DFT results

Q: What does r2SCAN give for GaN3Zn3 in P2_12_12_1, #19?
A: The E_form is -0.16 eV/atom.

Q: What does r2SCAN+rVV10 give for As2GePd in Pna2_1, #33?
A: The magnetization M is 0.00 μB/atom.

Q: What does r2SCAN+rVV10 give for IMg2Sb in I-42d, #122?
A: The G is 8 GPa and the E is 22 GPa.

Task: estimate the r2SCAN+U result for NaNiPO4 in Fdd2.
Answer: magnetization M 0.00 μB/atom

Q: What does r2SCAN give for Ag4O5Ru in R-3m, #166?
A: The E_form is -0.27 eV/atom.

Task: estimate the r2SCAN result for Hf3N3Y in P2_1/m, #11.
Answer: ρ 11.29 g/cm³, energy relative to competing phases 10 meV per atom, atomization energy per atom 7.07 eV/atom and electronic DOS g(EF) 0.29 per eV per atom

Q: What does r2SCAN give for BaCrH7Ru in P4_2/mmc, #131?
A: The maximum on-site magnetic moment is 2.43 Bohr magnetons, the magnetisation μ0M is 0.31 T and the energy of the lowest non-ferromagnetic order relative to the ferromagnetic state is 5 meV per magnetic atom.

Q: What does r2SCAN give for Al3Co8Fe4P in R-3m, #166?
A: The E_form is -0.38 eV/atom.